DFT results

- As₄Ca₃Pd₂(110) surface (No. 12), 8.1 Å thin film: r2SCAN+SOC γ_surf 0.78 J/m2